DFT results

* (11-20) CaLaPd4Ga2 surface (P-6m2), 8.7 Å thin film: HSE06 hybrid DFT calculated Eg 0.0 eV
* CdHg2Te3 (I-4m2): HSE06 hybrid DFT calculated Eg 0.4 eV
* Ga4AlP4Sb (Cm): HSE06 hybrid DFT calculated Eg 0.6 eV
* (110) Nb5Pt4Cu surface (P4/mmm), 7.9 Å thin film: r2SCAN meta-GGA calculated Eg 0.0 eV
* Zn3BeS2Te2 (Pm): r2SCAN meta-GGA calculated Eg 1.1 eV
* (001) Sr2FeO3 surface (Immm), 12.4 Å thin film: HISS (remark: doubtful) calculated Eg 1.9 eV
* (10-10) CoSnF6 surface (R-3), 4.5 Å thin film: GGA-PBEsol (remark: doubtful: the gap is so narrow that the bands may be crossed or inverted) calculated Eg 0.0 eV
* (110) RhPtPd2Ga2 surface (Pmc2_1), 7.2 Å thin film: HSE06 hybrid DFT calculated Eg 0.0 eV
* BiSF (P3m1), atomically thin sheet, N = 2 layers: HSE06+D3 calculated Eg 1.9 eV
* SbSeCl (P6_3mc): HSE06+D3 calculated Eg 1.6 eV
* TiNbWAl (P4mm), (110) surface, 6.9 Å film: HSE06 hybrid DFT calculated Eg 0.0 eV
* LaTl2BiSe4 (P2/m): GGA-PBEsol calculated Eg 0.4 eV
* (110) WFePt2 surface (P4/mmm), 5.8 Å thin film: HSE06 hybrid DFT calculated Eg 0.0 eV
* Y3LaO6 (R-3): optB86b-vdW calculated Eg 3.6 eV
* (110) La2NSeF surface (C2/m), 15.1 Å thin film: HSE06 hybrid DFT calculated Eg 3.0 eV
* KCrOsO6 (P312): r2SCAN meta-GGA (remark: not the ground state; doubtful: the gap is so narrow that the bands may be crossed or inverted) calculated Eg 0.0 eV
* MgHg2STe2 (P1): WC calculated Eg 0.0 eV
* TiWB2 (Pmc21): HSE06 hybrid DFT calculated Eg 0.0 eV
* (11-20) Cr2AlC surface (R3m), 5.6 Å thin film: HISS calculated Eg 0.0 eV; vs experiment: bulk Cr2AlC (MAX phase): band gap = 0 eV (metallic, no gap)
* Sn2S3Se (C2/m), atomically thin sheet, 1L nanosheet: r2SCAN meta-GGA calculated Eg 1.4 eV
* Sn4Pb3GeSe2Te6 (Pm): HSE06 hybrid DFT calculated Eg 0.5 eV
* Sc6PtSe5 (C2/m): r2SCAN meta-GGA calculated Eg 0.0 eV
* (11-20) LiMgH3 surface (R-3), 9.9 Å thin film: vdW-DF-cx calculated Eg 3.5 eV
* (001) FeAuSb4 surface (P2_1/c), 12.9 Å thin film: DFT-LDA calculated Eg 0.0 eV